{"formula": "Cs2PtSb2", "sg": "Cmmm", "xc": "r2SCAN", "average volume per atom [Å^3/atom]": 39}
{"formula": "tetragonal BrGaS", "sg": "P4₂", "xc": "PBE", "average volume per atom [Å^3/atom]": 35}
{"formula": "tetragonal Bi₂O₄Pb₂Te", "sg": "I4/mmm", "xc": "HSE06", "average volume per atom [Å^3/atom]": 21}
{"formula": "cubic Al₉Li₃Ni₄", "sg": "Pm3̄m", "xc": "PBE", "average volume per atom [Å^3/atom]": 13}
{"formula": "Mn2CrHf2N5", "sg": "C2/m", "xc": "r2SCAN", "average volume per atom [Å^3/atom]": 11}
{"formula": "orthorhombic BaF₄Ge", "sg": "Aem2", "xc": "r2SCAN+rVV10", "average volume per atom [Å^3/atom]": 16}
{"formula": "BaCu2As2", "sg": "I4/mmm", "xc": "LDA", "average volume per atom [Å^3/atom]": 19}
{"formula": "tetragonal B₂Ti₂V", "sg": "P4/mbm", "xc": "PBE", "average volume per atom [Å^3/atom]": 11}
{"formula": "tetragonal Bi₂PtTi₅", "sg": "I4/mcm", "xc": "PBE", "average volume per atom [Å^3/atom]": 19}
{"formula": "orthorhombic PtSi₂Zr₄", "sg": "Cmmm", "xc": "r2SCAN", "average volume per atom [Å^3/atom]": 19}
{"formula": "tetragonal BeNi₈Si₄Zr", "sg": "I4/mcm", "xc": "r2SCAN", "average volume per atom [Å^3/atom]": 11}
{"formula": "rhombohedral Co₃Fe₃Si₂", "sg": "R3m", "xc": "r2SCAN", "average volume per atom [Å^3/atom]": 11}
{"formula": "orthorhombic MnO₄ScTi", "sg": "Cmc2₁", "xc": "r2SCAN+U", "average volume per atom [Å^3/atom]": 11}
{"formula": "tetragonal AlLiSe₄Si", "sg": "I4̄", "xc": "r2SCAN+rVV10", "average volume per atom [Å^3/atom]": 24}
{"formula": "AuSbTe", "sg": "C2/c", "xc": "r2SCAN+rVV10", "average volume per atom [Å^3/atom]": 27}
{"formula": "orthorhombic CsCu₃S₄Ti", "sg": "Pma2", "xc": "PBE", "average volume per atom [Å^3/atom]": 26}